Simulation summary

Q: What does PBEsol give for Nb-site Mo in orthorhombic B2NbO6Rb in Pmn21 (1 out of 4)?
A: The net spin magnetization integrated over the cell is 0.999 μ_B.

Q: What does r2SCAN+D4 give for O-site As (next to 6 Sr) in cubic BaO4Sr3 in Pm-3m (1 out of 16)?
A: The net spin magnetization integrated over the cell is 1 μ_B.

Task: estimate the HSE12s result for Sn substituting for V in MgV2O4 in I41/amd (1 in 8) (remark: not the ground state).
Answer: net spin magnetization integrated over the cell 15 μ_B and max. atomic spin moment m_s 2.240 μ_B

Task: estimate the SCAN0 result for Al-site Co in zinc blende aluminum nitride (1 out of 27).
Answer: net spin magnetization integrated over the cell 4 μ_B and max. atomic spin moment m_s 3.027 μ_B

Q: What does PBEsol give for Cu-site Fe in orthorhombic copper zinc silicon sulfide (1 out of 8)?
A: The net spin magnetization integrated over the cell is 3 μ_B and the max. atomic spin moment m_s is 2.410 μ_B.

Q: What does r²SCAN give for a neutral Ca vacancy (site 2 of 2) in CaGeO3 in C2/c (40-atom cell)?
A: The net spin magnetization integrated over the cell is 2 μ_B and the max. atomic spin moment m_s is 0.658 μ_B.

Q: What does r²SCAN give for As-site Si in tetragonal AsBaFMg in P4/nmm (1 out of 8) (remark: doubtful)?
A: The net spin magnetization integrated over the cell is 0.333 μ_B and the max. atomic spin moment m_s is 0.113 μ_B.

Task: estimate the mTASK result for Pd-site Fe in CsCl-type InPd (6.25% Fe substitution) (remark: doubtful).
Answer: net spin magnetization integrated over the cell 2.788 μ_B

Task: estimate the r2SCAN+D3(BJ)-ATM result for O-site Br (next to 1 Mg and 3 Nb) in trigonal Mg3Nb6O11 in P-3m1 (1 out of 22) (remark: doubtful).
Answer: net spin magnetization integrated over the cell 0.000 μ_B and max. atomic spin moment m_s 0.000 μ_B

Task: estimate the PBEsol result for Li-site Pt (site 3 of 3) in β-lithium orthotantalate (1 out of 12).
Answer: net spin magnetization integrated over the cell 1 μ_B and max. atomic spin moment m_s 0.547 μ_B

Q: What does r²SCAN give for a neutral Si monovacancy (site 5 of 6) in monoclinic Ge3Si6Sn in Cm (30 atoms/cell) (remark: doubtful)?
A: The net spin magnetization integrated over the cell is 0.222 μ_B and the max. atomic spin moment m_s is 0.041 μ_B.

Q: What does PBEsol give for Al-site Pb (site 2 of 5) in trigonal Al5As4GaSb2 in P3m1 (1 out of 20) (remark: doubtful: the moment doesn't fit the electron count, so bands are partly filled on this k-mesh)?
A: The net spin magnetization integrated over the cell is 0.556 μ_B and the max. atomic spin moment m_s is 0.065 μ_B.